| Compound | Case | Functional | Surface energy [J/m²] |
|---|---|---|---|
| Heusler ScCu2Al(110) | thickness t = 4.3 Å | r²SCAN | 1.50 |